Calculated properties

crystal, system, method, remark, result
amorphous SiO2 with 4.1 OH per nm², "reaction O-H* + O-SnI3* → (O)2SnI2* + HI (later ligand exchange; following O-H* + SnI4 → O-SnI3* + HI; the grafted Sn is bonded to one O of the surface), 1.45 nm² cell", r²SCAN+rVV10, one patch of a glass that a learned potential made, "E_HOMO (slab, vs. vacuum, before reaction) -7.32 eV; slab LUMO energy relative to vacuum before the reaction step -4.28 eV; energy of the slab's highest occupied state with respect to vacuum after reaction and desorption of any gaseous byproduct -7.43 eV; lowest unoccupied energy level of the product slab with respect to vacuum, without any gaseous by-product -4.04 eV"
H-terminated Ge(110) (one H per surface Ge atom), "etch step (*Ge)(*GeH)2GeF + H2O(g) → (*GeH)2GeF(OH) + *GeH (H2O breaking the Ge-Ge back bond), 1.36 nm² supercell", r²SCAN+rVV10, "its k-points omit Γ, so the gap may be too wide", HOMO level of the slab before the etch step (E_vac = 0) -5.18 eV; lowest unoccupied level of the slab relative to the vacuum level before reaction -3.05 eV
"Si(100)-(2×1), with one H on each dimer atom", "reaction Si-H* + MgCp2 → Si-C5H5* + MgH(C5H5) (ligand's swap with surface hydrogen), 1.18 nm² cell", r²SCAN+rVV10, "its k-points omit Γ, so the gap may be too wide", "E_HOMO (slab, vs. vacuum, before reaction) -5.26 eV; slab LUMO energy relative to vacuum before the reaction step -3.56 eV; energy of the slab's highest occupied state with respect to vacuum after reaction and desorption of any gaseous byproduct -5.18 eV"
β-Si3N4(0001) with 6.0 NH2 and 6.0 NH per nm², "reaction N-InMe2* + N2H4 → N-InMe(NHNH2)* + CH4 (co-reactant's ligand exchange; following N-H* + InMe3 → N-InMe2* + CH4; the grafted In is bonded to one N and two NH2 of the surface), 1.50 nm² cell", r²SCAN+rVV10, -, "E_HOMO (slab, vs. vacuum, before reaction) -4.64 eV; slab LUMO energy relative to vacuum before the reaction step -0.91 eV; change in the supercell dipole moment along the outward surface normal from the pre-reaction surface to the TS -0.09 e Å"
1L-MoS2 after adsorption of 1.4 H/nm², surface unit cell of 1.40 nm², r²SCAN+rVV10, -, E_VBM − E_vac of the slab -5.32 eV; LUMO level of the slab relative to vacuum -4.21 eV
monoclinic HfO2(-111) hydroxylated to 2.3 terminal OH/nm² and 2.3 bridging OH/nm², "reaction O-H* + O-Mg(OH)* → (O)2Mg* + H2O (condensation; following O-H* + MgCp2 → O-Mg(C5H5)* + CpH and then O-Mg(C5H5)* + H2O → O-Mg(OH)* + CpH; the grafted Mg is bonded to two O and one OH of the surface), 1.31 nm² surface cell", r²SCAN+rVV10, -, "energy of the slab's highest occupied state with respect to vacuum after reaction and desorption of any gaseous byproduct -5.83 eV; lowest unoccupied energy level of the product slab with respect to vacuum, without any gaseous by-product -1.82 eV; change in outward dipole moment per cell from the pre-reaction to the post-reaction surface (any gaseous product removed) -0.05 e Å"
bare ZrO2(-111) (monoclinic), "reaction Sn(NMe2)4 → Sn(NMe2)3* + NMe2* (dissociative adsorption), 1.33 nm² surface cell", r²SCAN+rVV10, -, "E_HOMO (slab, vs. vacuum, before reaction) -6.88 eV; slab LUMO energy relative to vacuum before the reaction step -2.72 eV; change in the supercell dipole moment along the outward surface normal from the pre-reaction surface to the TS 0.61 e Å"
"a-Si2N2O with coverages of 1.7 nm⁻² for NH2, 3.4 nm⁻² for OH and 3.4 nm⁻² for NH", "etch step (*NH)2(*O)Si(OH) + HF(g) + HF(g) → (*NH)2SiF(OH) + *OH + HF(g) (HF breaking the Si-O back bond, with a second HF as the proton's relay), central Si with r(Si–O) = 1.62, 1.66 Å and r(Si–N) = 1.70, 1.73 Å before reaction, scissile bond 1.66 Å, A_cell = 1.18 nm²", r²SCAN+rVV10, "one patch of a glass that a learned potential made; one site of one small amorphous model; the surface is metastable, as it has a lower form", "HOMO level of the slab before the etch step (E_vac = 0) -5.58 eV; lowest unoccupied level of the slab relative to the vacuum level before reaction -1.15 eV; Δμz per cell (TS − initial surface, z pointing out of the surface) -0.29 e Å; Hirshfeld charge of the reacting O in the TS -0.17 e"
(000-1)-oriented 4H-SiC in which every outermost carbon atom carries one hydrogen atom, "etch step F2(g) → F (on a further H) + F (on the site's neighbour Si), with the surface's C-Si and C-H parted, which frees HF (the first reaction of F2 near the C-Si back bond of (*Si)3CH), 0.98 nm² supercell", r²SCAN+rVV10, on the hexagonally stacked one of this polytype's two terraces, HOMO level of the slab before the etch step (E_vac = 0) -4.08 eV; lowest unoccupied level of the slab relative to the vacuum level before reaction -1.15 eV
bare (10-10)-oriented wurtzite ZnO surface, "etch step NF3(g) → F (on 1 Zn) + F (on 2 Zn) + NF (on 1 O), with the surface's Zn-O formed, and Zn-O parted (NF3 breaking its N-F bond), 1.34 nm² supercell", r²SCAN+rVV10, -, "HOMO level of the slab before the etch step (E_vac = 0) -5.91 eV; lowest unoccupied level of the slab relative to the vacuum level before reaction -4.68 eV; Δμz per cell (TS − initial surface, z pointing out of the surface) 0.03 e Å"
H-terminated Si(001)-(2×1) slab with both in-plane lattice constants changed by −3.0%, "neutral In atom on Si's site, 2.22 nm² surface cell", r²SCAN+rVV10, "its k-points omit Γ, so the gap may be too wide", "E_HOMO of the slab with In in the top atomic layer, referenced to the vacuum level -4.92 eV; LUMO of the slab with In in the top atomic layer vs. vacuum -4.63 eV; HOMO energy of the slab with In in the second atomic layer vs. vacuum -4.83 eV; E_LUMO of the slab with In in the second atomic layer, referenced to the vacuum level -4.68 eV"
"hydroxylated Al2O3(0001) of the α phase, with 15.3 bridging OH groups per nm²", "reaction O-H* + O-Al(OH)2* → (O)2Al(OH)* + H2O (condensation; following O-H* + AlMe3 → O-AlMe2* + CH4 and then O-AlMe2* + H2O → O-AlMe(OH)* + CH4 and then O-AlMe(OH)* + H2O → O-Al(OH)2* + CH4; the grafted Al is bonded to one O and one OH of the surface), 1.37 nm² surface cell", r²SCAN+rVV10, -, "energy of the slab's highest occupied state with respect to vacuum after reaction and desorption of any gaseous byproduct -5.91 eV; lowest unoccupied energy level of the product slab with respect to vacuum, without any gaseous by-product -0.83 eV; change in outward dipole moment per cell from the pre-reaction to the post-reaction surface (any gaseous product removed) -0.17 e Å"
clean (11-20) AlN, "neutral Sn atom on Al's site, 1.07 nm² surface cell", r²SCAN+rVV10, "its k-points omit Γ, so the gap may be too wide; the reference has a trapped carrier, so it depends on that one's depth", "E_HOMO of the slab with Sn in the top atomic layer, referenced to the vacuum level -5.22 eV; LUMO of the slab with Sn in the top atomic layer vs. vacuum -3.95 eV; HOMO energy of the slab with Sn in the second atomic layer vs. vacuum -3.45 eV; E_LUMO of the slab with Sn in the second atomic layer, referenced to the vacuum level -2.65 eV"
clean amorphous InGaZnO4 surface, "reaction Si2Cl6 → SiCl3* + SiCl3* (dissociative adsorption; SiCl3 = trichlorosilyl), 1.16 nm² surface cell", r²SCAN+rVV10, one patch of a glass that a learned potential made, "E_HOMO (slab, vs. vacuum, before reaction) -7.24 eV; slab LUMO energy relative to vacuum before the reaction step -5.32 eV; Δμ⊥ of the cell (outward), products adsorbed relative to the surface before the step 0.32 e Å"
"AlN(10-10), with one NH2 on each top Al and one H on each top N", "reaction NH2* + H2O2 → OOH* + NH3 (surface group's replacement), 0.93 nm² cell", r²SCAN+rVV10, -, "E_HOMO (slab, vs. vacuum, before reaction) -5.28 eV; slab LUMO energy relative to vacuum before the reaction step -1.14 eV"
(2×1)-reconstructed Si0.5Ge0.5(100) surface with each dimer atom terminated by one hydrogen atom, "etch step (*Ge)2(*SiH)Ge• + HCl(g) → (*Ge)2(*SiH)GeCl + H(g) (the dangling bond taking Cl from HCl), 1.22 nm² supercell", r²SCAN+rVV10, "its k-points omit Γ, so the gap may be too wide; one random arrangement of the alloy", "HOMO level of the slab before the etch step (E_vac = 0) -4.99 eV; lowest unoccupied level of the slab relative to the vacuum level before reaction -4.10 eV; E_HOMO − E_vac of the slab (after the step, any gaseous product desorbed) -5.39 eV"
H-saturated diamond(111) with every topmost C atom capped by one H, "etch step (*C)3CH + H2O(g) → (*C)2CH(OH) + *CH (H2O breaking the C-C back bond), 0.88 nm² supercell", r²SCAN+rVV10, "its k-points omit Γ, so the gap may be too wide", HOMO level of the slab before the etch step (E_vac = 0) -3.98 eV; lowest unoccupied level of the slab relative to the vacuum level before reaction -0.59 eV